Task: estimate the r²SCAN+rVV10 result for RbSnSeS2 (P-1, no. 2).
Answer: distance to the next valence band 0.33 eV